{"formula": "gaseous Fe(C2H4)(CO)4⁺", "case": "doublet, cation of: tetracarbonyl(ethylene)iron", "xc": "ωB97X-D3(BJ)", "Hirshfeld charge of the iron atom [e]": 0.07, "stockholder (Hirshfeld) charge on the coordinated ethene [e]": 0.28, "min. signed Hirshfeld charge on one CO ligand [e]": 0.14, "most positive stockholder (Hirshfeld) charge on a single carbon monoxide ligand [e]": 0.17, "Hirshfeld atomic spin population of iron": 0.87, "Hirshfeld spin population on the ethylene ligand": 0.06}
{"formula": "gaseous Fe(CO)4(PH3)⁺", "case": "doublet, cation of: tetracarbonyl(phosphine)iron", "xc": "ωB97X-D3(BJ)", "Hirshfeld charge of the iron atom [e]": 0.01, "min. signed Hirshfeld charge on one CO ligand [e]": 0.13, "most positive stockholder (Hirshfeld) charge on a single carbon monoxide ligand [e]": 0.15, "Hirshfeld charge of the phosphine ligand [e]": 0.40, "Hirshfeld atomic spin population of iron": 0.88, "minimum Hirshfeld spin population of an individual coordinated CO": 0.01}
{"formula": "gaseous Fe(CO)(NO)2", "case": "name: carbonyldinitrosyliron", "xc": "ωB97X-D3(BJ)", "Hirshfeld charge of the iron atom [e]": 0.26, "Hirshfeld charge on the CO ligand [e]": 0.07, "Hirshfeld charge on each nitrosyl ligand [e]": -0.16}
{"formula": "gaseous Fe(chd)(CO)2⁺", "case": "doublet, cation of: dicarbonyl(1,3-cyclohexadiene)iron", "xc": "ωB97X-D3(BJ)", "Hirshfeld charge of the iron atom [e]": 0.13, "Hirshfeld charge on the 1,3-cyclohexadiene ligand [e]": 0.60, "Hirshfeld partial charge on each coordinated CO [e]": 0.13, "Hirshfeld atomic spin population of iron": 1.07, "Hirshfeld spin population on the 1,3-cyclohexadiene ligand": -0.02, "sum of the C and O Hirshfeld spin populations in each carbonyl ligand": -0.02}
{"formula": "gaseous Fe(C4H6)⁺", "case": "quartet, cation of: (butadiene)iron", "xc": "ωB97X-D3(BJ)", "Hirshfeld charge of the iron atom [e]": 0.60, "Hirshfeld charge on the butadiene ligand [e]": 0.40, "Hirshfeld atomic spin population of iron": 3.01, "Hirshfeld spin population on the butadiene ligand": -0.01}
{"formula": "gaseous Fe(CO)4(CNMe)⁻", "case": "doublet, in loosely held pieces, anion of: tetracarbonyl(methyl isocyanide)iron", "xc": "ωB97X-D3(BJ)", "Hirshfeld charge of the iron atom [e]": -0.15, "Hirshfeld atomic spin population of iron": 0.82}
{"formula": "gaseous FeOCl", "case": "name: chlorooxoiron", "xc": "ωB97X-D3(BJ)", "remark": "a ground state's spin is unsure", "Hirshfeld charge of the iron atom [e]": 0.65, "Hirshfeld charge of the oxygen atom [e]": -0.36, "Hirshfeld charge of the chlorine atom [e]": -0.29, "Hirshfeld atomic spin population of iron": 4.04, "Hirshfeld atomic spin population of oxygen": 0.86, "Hirshfeld atomic spin population of chlorine": 0.10}
{"formula": "gaseous FeMe⁻", "case": "quintet, anion of: methyliron", "xc": "ωB97X-D3(BJ)", "Hirshfeld charge of the iron atom [e]": -0.56, "q_Hirshfeld(CH₃) [e]": -0.44, "Hirshfeld atomic spin population of iron": 3.89, "spin population on the CH₃ ligand from Hirshfeld analysis": 0.11}
{"formula": "gaseous FeCl(CO)⁻", "case": "triplet, anion of: carbonylchloroiron", "xc": "ωB97X-D3(BJ)", "Hirshfeld charge of the iron atom [e]": -0.12, "Hirshfeld charge of the chlorine atom [e]": -0.45, "Hirshfeld charge on the CO ligand [e]": -0.43, "Hirshfeld atomic spin population of iron": 2.51, "Hirshfeld atomic spin population of chlorine": 0.03, "Hirshfeld spin density on the CO ligand": -0.54}
{"formula": "gaseous Fe(CO)4(OH2)", "case": "name: aquatetracarbonyliron", "xc": "ωB97X-D3(BJ)", "Hirshfeld charge of the iron atom [e]": -0.07, "min. signed Hirshfeld charge on one CO ligand [e]": -0.08, "most positive stockholder (Hirshfeld) charge on a single carbon monoxide ligand [e]": 0.00, "Hirshfeld charge on the aqua ligand [e]": 0.26}
{"formula": "gaseous FeCp(NH2)", "case": "name: amido(cyclopentadienyl)iron", "xc": "ωB97X-D3(BJ)", "Hirshfeld charge of the iron atom [e]": 0.38, "Hirshfeld charge on the Cp ligand [e]": -0.14, "total Hirshfeld charge of the coordinated NH2 group [e]": -0.24, "Hirshfeld atomic spin population of iron": 3.56, "integrated spin density on the cyclopentadienyl moiety (Hirshfeld partitioning)": 0.24, "Hirshfeld-integrated spin density on the amide (NH2) ligand": 0.19}
{"formula": "gaseous FeMe2⁺", "case": "quartet, cation of: dimethyliron", "xc": "ωB97X-D3(BJ)", "Hirshfeld charge of the iron atom [e]": 0.71, "charge per CH3 ligand (Hirshfeld) [e]": 0.15, "Hirshfeld atomic spin population of iron": 3.12, "sum of Hirshfeld atomic spin populations within each CH3 ligand": -0.06}
{"formula": "gaseous Fe(CO)3(NCMe)", "case": "name: (acetonitrile)tricarbonyliron", "xc": "ωB97X-D3(BJ)", "Hirshfeld charge of the iron atom [e]": 0.00, "Hirshfeld partial charge on each coordinated CO [e]": -0.08, "Hirshfeld charge on the acetonitrile ligand [e]": 0.23, "Hirshfeld atomic spin population of iron": 1.91, "sum of the C and O Hirshfeld spin populations in each carbonyl ligand": -0.01, "Hirshfeld spin population on the acetonitrile ligand": 0.11}
{"formula": "gaseous FeH2(CO)2", "case": "name: dicarbonyldihydridoiron", "xc": "ωB97X-D3(BJ)", "Hirshfeld charge of the iron atom [e]": 0.14, "Hirshfeld charge q(H) per atom [e]": -0.12, "Hirshfeld partial charge on each coordinated CO [e]": 0.05, "Hirshfeld atomic spin population of iron": 2.12, "Hirshfeld ρs per H atom": -0.02, "sum of the C and O Hirshfeld spin populations in each carbonyl ligand": -0.04}
{"formula": "gaseous FeCpMe(CO)", "case": "name: carbonyl(cyclopentadienyl)(methyl)iron", "xc": "ωB97X-D3(BJ)", "Hirshfeld charge of the iron atom [e]": 0.17, "Hirshfeld charge on the Cp ligand [e]": -0.01, "q_Hirshfeld(CH₃) [e]": -0.18, "Hirshfeld charge on the CO ligand [e]": 0.02, "Hirshfeld atomic spin population of iron": 1.99, "integrated spin density on the cyclopentadienyl moiety (Hirshfeld partitioning)": 0.07}
{"formula": "gaseous Fe(OH)2", "case": "name: dihydroxoiron", "xc": "ωB97X-D3(BJ)", "Hirshfeld charge of the iron atom [e]": 0.55, "Hirshfeld charge per hydroxo ligand [e]": -0.28, "Hirshfeld atomic spin population of iron": 3.70, "sum of the O and H Hirshfeld spin populations in each hydroxo ligand": 0.15}
{"formula": "gaseous FeF3⁻", "case": "quintet, anion of: iron trifluoride", "xc": "ωB97X-D3(BJ)", "Hirshfeld charge of the iron atom [e]": 0.28, "Hirshfeld charge q(F) per atom [e]": -0.43, "Hirshfeld atomic spin population of iron": 3.65, "Hirshfeld ρs per F atom": 0.12}
{"formula": "gaseous FeOF2⁺", "case": "quartet, cation of: difluorooxoiron", "xc": "ωB97X-D3(BJ)", "remark": "a ground state's spin is unsure", "Hirshfeld charge of the iron atom [e]": 1.01, "Hirshfeld charge of the oxygen atom [e]": 0.12, "Hirshfeld charge q(F) per atom [e]": -0.07, "Hirshfeld atomic spin population of iron": 3.19, "Hirshfeld atomic spin population of oxygen": -0.67, "Hirshfeld ρs per F atom": 0.24}
{"formula": "gaseous FeBr(CO)2", "case": "name: bromodicarbonyliron", "xc": "ωB97X-D3(BJ)", "remark": "a ground state's spin is unsure", "Hirshfeld charge of the iron atom [e]": 0.18, "Hirshfeld charge of the bromine atom [e]": -0.31, "Hirshfeld partial charge on each coordinated CO [e]": 0.06, "Hirshfeld atomic spin population of iron": 2.91, "Hirshfeld atomic spin population of bromine": 0.12, "sum of the C and O Hirshfeld spin populations in each carbonyl ligand": -0.01}
{"formula": "gaseous Fe(CO)4(PH3)⁻", "case": "doublet, in loosely held pieces, anion of: tetracarbonyl(phosphine)iron", "xc": "ωB97X-D3(BJ)", "Hirshfeld charge of the iron atom [e]": -0.15, "Hirshfeld atomic spin population of iron": 0.83}
{"formula": "gaseous Fe(CO)2(NO)2⁻", "case": "doublet, anion of: dicarbonyldinitrosyliron", "xc": "ωB97X-D3(BJ)", "Hirshfeld charge of the iron atom [e]": -0.02, "Hirshfeld partial charge on each coordinated CO [e]": -0.15, "Hirshfeld charge on each nitrosyl ligand [e]": -0.34, "Hirshfeld atomic spin population of iron": -1.69, "sum of the C and O Hirshfeld spin populations in each carbonyl ligand": 0.06, "Hirshfeld spin population on each nitrosyl ligand": 1.28}
{"formula": "gaseous Fe(O2CH)⁺", "case": "quintet, cation of: (formato)iron", "xc": "ωB97X-D3(BJ)", "Hirshfeld charge of the iron atom [e]": 1.01, "Hirshfeld charge on the formato ligand [e]": -0.01, "Hirshfeld atomic spin population of iron": 3.71, "Hirshfeld spin population on the formato ligand": 0.29}
{"formula": "gaseous FeI(CO)2⁺", "case": "quintet, cation of: dicarbonyliodoiron", "xc": "ωB97X-D3(BJ)", "Hirshfeld charge of the iron atom [e]": 0.45, "Hirshfeld charge of the iodine atom [e]": 0.02, "Hirshfeld partial charge on each coordinated CO [e]": 0.26, "Hirshfeld atomic spin population of iron": 3.51, "Hirshfeld atomic spin population of iodine": 0.37, "sum of the C and O Hirshfeld spin populations in each carbonyl ligand": 0.06}
{"formula": "gaseous Fe(CO)3(CNMe)", "case": "name: tricarbonyl(methyl isocyanide)iron", "xc": "ωB97X-D3(BJ)", "remark": "a ground state's spin is unsure", "Hirshfeld charge of the iron atom [e]": -0.04, "Hirshfeld partial charge on each coordinated CO [e]": -0.06, "Hirshfeld charge on the methyl isocyanide ligand [e]": 0.22, "Hirshfeld atomic spin population of iron": 1.80, "sum of the C and O Hirshfeld spin populations in each carbonyl ligand": 0.01, "Hirshfeld spin population on the methyl isocyanide ligand": 0.15}